Formula, Space group, Case, Theory, Remark, Substitution energy [eV]
B₅N₃As₂, "Cm, monoclinic", "Si atom occupying an As lattice site (Si_As) (site 1 of 2), 1/6 substitution", HSE06, doubtful: it includes the strain energy of another functional's geometry, -0.47
NbPd₁₄Ag, "P4/mmm, tetragonal", "Pt atom occupying a Pd lattice site (Pt_Pd) (site 1 of 5), 1/28 substitution", LDA, doubtful: it includes the strain energy of another functional's geometry, -0.11
Ba2TiSnO6, Pmm2, "As substituting for O (site 1 of 5), 1 in 24", SevenNet-l3i5 (machine-learned potential), -, 7.13
V₆RhSi, "Pm3̄, cubic", "Ga atom occupying a Si lattice site (Ga_Si), 1/4 substitution", SevenNet-0 (machine-learned potential), -, 0.76
Zr3In2Al, P4/mmm, "Zn substituting for Al, 1 in 4", HSE06, doubtful: it includes the strain energy of another functional's geometry, 0.56
CoPdAu₂In, "P3m1, trigonal", "Ag atom occupying an In lattice site (Ag_In), 1/6 substitution", r2SCAN+rVV10, doubtful, 1.14
indium sulphide (In₂S₃), "R3̄c, rhombohedral", "Ir atom occupying an In lattice site (Ir_In), 1/12 substitution", PBEsol, -, 0.66
tau-manganese aluminum, "P4/mmm, tetragonal", "Fe atom occupying a Mn lattice site (Fe_Mn), 1/16 substitution", HSE06, doubtful, -0.19